Simulation summary

Formula, Symmetry, Case, Functional, Result
orthorhombic intermetallic Mg4Sc4ZnAg, Cmmm, -, LDA, D(E) averaged from about 0.2 eV below to about 0.2 eV above EF 1.175 states/eV per atom
orthorhombic ZnCuSb2 (zinc copper antimonide), Amm2, -, r2SCAN+SOC, D(E) averaged from about 0.2 eV below to about 0.2 eV above EF 0.305 states/eV per atom; mean Fermi speed 10.06 10⁵ m/s
HfTiCSb, P-6m2, -, r2SCAN, D(E) averaged from about 0.2 eV below to about 0.2 eV above EF 0.538 states/eV per atom
orthorhombic intermetallic Zr2CoIr3In2, C222, +3% biaxial strain in the (010) plane, r2SCAN, D(E) averaged from about 0.2 eV below to about 0.2 eV above EF 0.269 states/eV per atom; degree of spin polarisation around EF 51.94 %; largest atomic spin magnetic moment 1.583 μ_B; elastic strain energy -37.75 meV atom⁻¹; ⟨σ∥⟩ (tension positive) 0.274 GPa
titanium nitride (TiN), -, -1% biaxial strain in the (111) plane, LAK, D(E) averaged from about 0.2 eV below to about 0.2 eV above EF 0.418 states/eV per atom; mean Fermi speed 7.120 10⁵ m/s; elastic strain energy 3.315 meV atom⁻¹; ⟨σ∥⟩ (tension positive) -6.172 GPa
NiCu4Al5, P4/mmm, -, r2SCAN, D(E) averaged from about 0.2 eV below to about 0.2 eV above EF 0.209 states/eV per atom
CaFe2Si2, I4/mmm, +1% uniaxial strain along [100], SCAN+rVV10, D(E) averaged from about 0.2 eV below to about 0.2 eV above EF 0.410 states/eV per atom; degree of spin polarisation around EF 49.10 %; largest atomic spin magnetic moment 2.154 μ_B; elastic strain energy 1.226 meV atom⁻¹; applied uniaxial stress (σ > 0 for tension) 1.068 GPa
tetragonal intermetallic LaPtGa3, I4mm, -, r2SCAN, D(E) averaged from about 0.2 eV below to about 0.2 eV above EF 0.422 states/eV per atom
rhombohedral Ta2CSn, R-3m, -, HSE06, D(E) averaged from about 0.2 eV below to about 0.2 eV above EF 0.450 states/eV per atom; mean Fermi speed 6.551 10⁵ m/s
cubic intermetallic BaSrIn, F-43m, -, rSCAN, D(E) averaged from about 0.2 eV below to about 0.2 eV above EF 1.380 states/eV per atom; mean Fermi speed 2.062 10⁵ m/s
tetragonal intermetallic MgZr2Al, P4/mmm, -, HSE06, D(E) averaged from about 0.2 eV below to about 0.2 eV above EF 0.501 states/eV per atom; mean Fermi speed 5.231 10⁵ m/s
cubic intermetallic LuNi4Au, F-43m, -, mBEEF, D(E) averaged from about 0.2 eV below to about 0.2 eV above EF 0.786 states/eV per atom
monoclinic Sc2Ti4C3 (scandium titanium carbide), C2/m, on the lattice of Zr4Sc2C3, HSE06, D(E) averaged from about 0.2 eV below to about 0.2 eV above EF 0.503 states/eV per atom
IrAgIn2, Pmmm, -, HSE06, D(E) averaged from about 0.2 eV below to about 0.2 eV above EF 0.283 states/eV per atom; mean Fermi speed 9.117 10⁵ m/s
orthorhombic intermetallic AgCu2Pt, Ama2, -, PBEsol, D(E) averaged from about 0.2 eV below to about 0.2 eV above EF 0.354 states/eV per atom; Voigt–Reuss–Hill shear modulus 44.47 GPa; E_Hill 123.1 GPa; Hill-averaged Poisson ratio 0.384; polycrystalline longitudinal elastic wave velocity vl 4.252 km s⁻¹; vt (polycrystal) 1.848 km s⁻¹
tetragonal intermetallic YCu4Al2, I4/mmm, -, r2SCAN, D(E) averaged from about 0.2 eV below to about 0.2 eV above EF 0.364 states/eV per atom
tetragonal intermetallic TaRh2Ga, P4/mmm, on the lattice of VRh2Ga, AM05, D(E) averaged from about 0.2 eV below to about 0.2 eV above EF 0.420 states/eV per atom; mean Fermi speed 6.849 10⁵ m/s
Ti3STe5, P3m1, on the lattice of Hf3STe5, r2SCAN+rVV10, D(E) averaged from about 0.2 eV below to about 0.2 eV above EF 0.449 states/eV per atom
trigonal Sc6O (scandium oxide), P-31m, at 0.5 GPa, SCAN+rVV10, D(E) averaged from about 0.2 eV below to about 0.2 eV above EF 1.420 states/eV per atom
Mg2NiSi, P63/mmc, -, r2SCAN, D(E) averaged from about 0.2 eV below to about 0.2 eV above EF 0.326 states/eV per atom
rhombohedral NbZrCN, R3m, on the lattice of VZrCN, HSE06, D(E) averaged from about 0.2 eV below to about 0.2 eV above EF 0.255 states/eV per atom; mean Fermi speed 8.430 10⁵ m/s
orthorhombic Y2PdGe (yttrium palladium germanide), Amm2, -, PBEsol, D(E) averaged from about 0.2 eV below to about 0.2 eV above EF 0.532 states/eV per atom; mean Fermi speed 3.271 10⁵ m/s; Voigt–Reuss–Hill shear modulus 38.19 GPa; E_Hill 100.1 GPa; Hill-averaged Poisson ratio 0.310; polycrystalline longitudinal elastic wave velocity vl 4.550 km s⁻¹
tetragonal intermetallic VTa2W3, P4/mmm, -, HSE06, D(E) averaged from about 0.2 eV below to about 0.2 eV above EF 0.647 states/eV per atom
cubic intermetallic ZrFe4Au, F-43m, "-1.5% biaxial strain in the (001) plane, other dimensions held", r2SCAN, D(E) averaged from about 0.2 eV below to about 0.2 eV above EF 0.413 states/eV per atom; degree of spin polarisation around EF -16.85 %; largest atomic spin magnetic moment 2.607 μ_B; elastic strain energy 7.325 meV atom⁻¹; ⟨σ∥⟩ (tension positive) -5.903 GPa